GGA-PBE predicts that GaSc<sub>2</sub>YN<sub>4</sub> [#8] (pressurized to 16 GPa) has a directional harmonic mean hole mass ⟨1/m<sub>h</sub>*⟩⁻¹ of 0.533 m_0.
HSE06@PBE gives Ca<sub>3</sub>PSb [#25] (biaxially strained by -2.25% in the (010) plane) a calculated minimum direct band gap of 0.750 eV.
GGA-PBE gives TaW2 [Fmmm] (+2.4% biaxial strain in the (001) plane, other dimensions held) an average nearest-neighbor distance ⟨d<sub>NN</sub>⟩ of 2.775 Å, a shortest W–X distance (X in the first shell) of 2.744 Å and a longest W–neighbour distance in the first coordination sphere of 3.293 Å.
r2SCAN meta-GGA predicts that a sheet of SnHgBi4Te8 (remark: doubtful) has a directional harmonic mean hole mass ⟨1/m<sub>h</sub>*⟩⁻¹ of 0.298 m_0.